DFT results

Crystal & Symmetry & Case & Method & Result \\
\hline
Sc6Ga2O & Fm-3m, cubic & on the lattice of Sc6Al2O & rev-vdW-DF2 & calculated band gap 0.00 eV \\
CaPdGa2Pb & I4mm, tetragonal & - & HSE06 hybrid DFT & density of states within about 0.2 eV of the Fermi level 0.241 states/eV per atom \\